Calculated properties

Crystal	System	Theory	Remark	Result
BuSH adsorbed on Ir(111), with a quarter layer of O in fcc hollows (2×2)	molecular adsorption, coverage 0.98 nm⁻²	vdW-DF2	not checked against measurements	ΔE_ads (negative means binding) -1.27 eV
OH adsorbed on dried amorphous SiO2, with strained, exposed Si and 1.4 free OH per nm²	molecular adsorption, coverage 0.69 nm⁻²	r2SCAN+rVV10	this method missed its lab check; one small patch, and a learned potential made the glass; the surface is metastable, as it has a lower form	ΔE_ads (negative means binding) -1.95 eV
B2H6 adsorbed on bare Si0.5Ge0.5(100), with buckled dimers (p(2×2))	coverage 0.82 per nm², intact	RPBE-D3//r2SCAN+rVV10	the same calculation in r2SCAN+rVV10 missed its lab check; one random arrangement of the alloy	ΔE_ads (negative means binding) -0.26 eV
BH2OC(CF3)(CHC(CF3)(O)) adsorbed on Rh(211)	-	RPBE//rev-vdW-DF2	the same calculation in rev-vdW-DF2 missed its lab check	binding energy to the surface (negative if bound) -0.58 eV; E_f vs. BH3(g), H2O(g), CH4(g), HF(g) and H2(g) 9.45 eV
(CH3)3CNH2_ads on nickel (111)	-	r2SCAN+rVV10//rev-vdW-DF2	the same calculation in rev-vdW-DF2 missed its lab check	binding energy to the surface (negative if bound) -1.36 eV; ΔE_form with CH4, NH3 and H2 gases as the energy reference 1.57 eV
AlCl3 on the fully Si–Cl terminated Si(111) surface	molecular adsorption, coverage 0.87 nm⁻²	RPA+rSE@PBEsol//r2SCAN+rVV10	not checked against measurements; counts from the monomer, though the vapour can be largely dimers	ΔE_ads (negative means binding) -0.35 eV
H2O adsorbed on fluorinated β-Ga2O3(010) with 2.9 terminal and 8.7 bridging F per nm²	molecular adsorption, coverage 0.73 nm⁻²	HSE06-D3//r2SCAN+rVV10	not checked against measurements; the surface is metastable, as it has a lower form	ΔE_ads (negative means binding) -1.58 eV
I adatom on Si-terminated Mo3Si(110)	-	rev-vdW-DF2	this method missed its lab check	binding energy to the surface (negative if bound) -2.56 eV; formation energy referenced to gas-phase HI and H2 -1.43 eV
Ru(chd)(CO)3 adsorbed on Ru(0001) precovered with 7.5 NH per nm²	1.59 nm² cell, chd: 1,3-cyclohexadiene	rev-vdW-DF2	this method missed its lab check on clean surfaces	binding energy to the surface (negative if bound) -2.92 eV; adsorption energy penalty vs. the clean surface (positive = weaker binding) 0.82 eV
SiH3Cl on unpassivated, bare W(110)	molecular adsorption, coverage 0.88 nm⁻²	rev-vdW-DF2	the same calculation in r2SCAN+rVV10 missed its lab check; at best metastable, as a reacted form is lower in r2SCAN+rVV10	ΔE_ads (negative means binding) -2.74 eV
RuO4 on unpassivated, bare Mo(110)	molecular adsorption, coverage 0.89 nm⁻²	RPA@PBEsol//r2SCAN+rVV10	not checked against measurements; partly dissociated, with a bond stretched by over 18%; at best metastable, as a reacted form is lower in r2SCAN+rVV10	ΔE_ads (negative means binding) -8.04 eV
atomic F adsorbed on bare NiO(100)	coverage 0.73 per nm²	r2SCAN+rVV10	not checked against measurements; the gap nearly closes, so it's sensitive to the cell and method; no Hubbard U	ΔE_ads (negative means binding) -2.93 eV; Ead referenced to 0.5 F2 -2.07 eV
NH3 adsorbed on monolayer WSe2 (freestanding)	molecular adsorption, coverage 0.66 nm⁻²	RPA@PBEsol//r2SCAN+rVV10	not checked against measurements	ΔE_ads (negative means binding) -0.10 eV
aniline adsorbed on bare TiN(100)	molecular adsorption, coverage 0.86 nm⁻²	RPA@PBEsol//r2SCAN+rVV10	not checked against measurements; the program warned about an electronic state	ΔE_ads (negative means binding) -1.13 eV
HfCl4 on GaN(10-10) with every top Ga capped by one NH2 and every top N capped by one H	molecular adsorption, coverage 1.01 nm⁻²	RPBE-D3//r2SCAN+rVV10	not checked against measurements	ΔE_ads (negative means binding) -2.18 eV
SiI4 adsorbed on the clean anatase TiO2(101) surface	molecular adsorption, coverage 0.86 nm⁻²	rev-vdW-DF2//r2SCAN+rVV10	not checked against measurements; at best metastable, as a reacted form is lower in r2SCAN+rVV10	ΔE_ads (negative means binding) -0.85 eV
MoO2Cl2 adsorbed on Ge(100)-(2×1), with one H on each dimer atom	coverage 0.78 per nm², intact	ωB97M-V//r2SCAN+rVV10	not checked against measurements; at best metastable, as a reacted form is lower in r2SCAN+rVV10	ΔE_ads (negative means binding) -0.52 eV
OH on amorphous HfO2 with fluorine at 6.7 per nm²	molecular adsorption, coverage 0.84 nm⁻²	rev-vdW-DF2//r2SCAN+rVV10	not checked against measurements; one small patch, and a learned potential made the glass; the surface is metastable, as it has a lower form; a bond of the surface opens	ΔE_ads (negative means binding) -1.89 eV
Co(CO)4 on Si-precovered (16.1 nm⁻²), Si-terminated CoSi2(111)	A = 1.12 nm²	r2SCAN+rVV10//rev-vdW-DF2	the same calculation in rev-vdW-DF2 missed its lab check on clean surfaces	binding energy to the surface (negative if bound) -1.71 eV; adsorption energy penalty vs. the clean surface (positive = weaker binding) 0.37 eV
SiClI3 adsorbed on δ-Ni2Si(100) (b < a < c setting) with Ni termination	-	optB88-vdW//rev-vdW-DF2	the same calculation in rev-vdW-DF2 missed its lab check; some starts fell apart, so it may be short-lived	binding energy to the surface (negative if bound) -1.93 eV; formation energy (gas-phase reference states: HCl, SiH4, HI, H2) -4.77 eV
HMe-amd adsorbed on Al-terminated θ-CuAl2(001)	HMe-amd: N,N'-dimethylacetamidine	RPBE//rev-vdW-DF2	the same calculation in rev-vdW-DF2 missed its lab check	binding energy to the surface (negative if bound) -0.78 eV; ΔE_form with CH4, NH3 and H2 gases as the energy reference 4.54 eV
AlMe2Cl adsorbed on the bare GaP(110) surface	molecular adsorption, coverage 0.80 nm⁻²	HSE06-D3//r2SCAN+rVV10	the same calculation in r2SCAN+rVV10 missed its lab check; counts from the monomer, though the vapour can be largely dimers	ΔE_ads (negative means binding) -2.01 eV
HfCl4 adsorbed on a bare RuAl(110) slab	molecular adsorption, coverage 1.00 nm⁻²	r2SCAN+rVV10	this method missed its lab check; at best metastable, as a reacted form is lower in r2SCAN+rVV10	ΔE_ads (negative means binding) -2.58 eV
Al(CH3)I2 adsorbed on Al-terminated γ-TiAl(110)	-	r2SCAN+rVV10//rev-vdW-DF2	the same calculation in rev-vdW-DF2 missed its lab check; some starts fell apart, so it may be short-lived; the slab's lower magnetic state isn't used	binding energy to the surface (negative if bound) -2.03 eV; formation energy w.r.t. Al(s) + CH4(g) + HI(g) + H2(g) -3.35 eV
HBr adsorbed on β-Si3N4(0001) with 6.0 OH and 6.0 NH per nm²	coverage 0.67 per nm², intact	RPBE-D3//r2SCAN+rVV10	not checked against measurements; the surface is metastable, as it has a lower form	ΔE_ads (negative means binding) -0.26 eV
Ta(NMe2)5 adsorbed on bare bixbyite Y2O3(111)	molecular adsorption, coverage 0.52 nm⁻²	ωB97M-V//r2SCAN+rVV10	not checked against measurements	ΔE_ads (negative means binding) -2.55 eV
HI adsorbed on Ru/Si-terminated CsCl-type RuSi(110)	-	RPBE//rev-vdW-DF2	the same calculation in rev-vdW-DF2 missed its lab check	binding energy to the surface (negative if bound) -0.01 eV
NbCl5 on amorphous Al2O3 with 7.2 OH/nm²	molecular adsorption, coverage 0.90 nm⁻²	ωB97M-V//r2SCAN+rVV10	not checked against measurements; one small patch, and a learned potential made the glass; the surface is metastable, as it has a lower form	ΔE_ads (negative means binding) -2.05 eV
Ni(CO)4 adsorbed on the Al/Ni-terminated NiAl(110) surface	-	r2SCAN+rVV10//rev-vdW-DF2	the same calculation in rev-vdW-DF2 missed its lab check	binding energy to the surface (negative if bound) -0.79 eV; formation energy w.r.t. Ni(s) + CH4(g) + H2O(g) + H2(g) 8.53 eV
CH3CCH adsorbed on Al-terminated Al3Ta(110)	-	rev-vdW-DF2	this method missed its lab check	binding energy to the surface (negative if bound) -1.68 eV; formation energy referenced to gas-phase CH4 and H2 3.15 eV
MeSO3H adsorbed on 4H-SiC(0001), with one OH on each top Si atom	coverage 1.02 per nm², intact	r2SCAN+rVV10	not checked against measurements; an idealized termination	ΔE_ads (negative means binding) -0.80 eV
SiMe3(NEt2) adsorbed on bare θ-TaN(0001), ending in Ta	molecular adsorption, coverage 1.12 nm⁻²	vdW-DF2	the same calculation in r2SCAN+rVV10 missed its lab check; the surface is metastable, as it has a lower form; at best metastable, as a reacted form is lower in r2SCAN+rVV10	ΔE_ads (negative means binding) -0.53 eV